Simulation summary

Crystal & Case & Functional & Remark & Lower bound on log10 of the ratio of uptake rates, Co(0001) to SiO$_{2}$, at 250 °C & Lower bound on log10 of the ratio of uptake rates, Co(0001) to SiO$_{2}$, at 350 °C & Orders of magnitude by which uptake on Co(0001) is faster than on SiO$_{2}$ at 250 °C, upper limit & Orders of magnitude by which uptake on Co(0001) is faster than on SiO$_{2}$ at 350 °C, upper limit \\
\hline
pristine Co(0001) compared to a-SiO$_{2}$ with a surface OH density of 4.1 per nm² & initial uptake of tricarbonyl(trimethylenemethane)ruthenium after the inhibitor ethanol (100 Pa; a full layer wherever it stays), precursor at 10 Pa & transition-state theory on optB88-vdW//r2SCAN+rVV10 (no better than guessing on published processes) & r2SCAN+rVV10 missed its lab check on sticking probabilities; first steps on ideal surfaces, not a film's selectivity; one patch of a glass that a learned potential made; the limits are for a further step that takes 1 s or no time; the reference surface relaxed to a lower form; the slab has a lower form; this approach missed its lab check on selectivity; uptake on Co(0001) is rough & -11.5 & -9.6 & -9.2 & -5.7 \\